r2SCAN with HSE06 band edges run on Al8SbAs7 in F-43m, B on Al's site, an ordered alloy, on the 16e site with 3 As + 1 Sb neighbours at a mean 2.49 Å, in the growth that favours it most, with chemical potentials relative to the elements of -0.12 eV for B and -0.54 eV for Al (remark: not checked against measurements) finished: formation energy with Fermi level at valence band top (charge 0) = 1.52 eV, formation energy with Fermi level in mid gap = 1.52 eV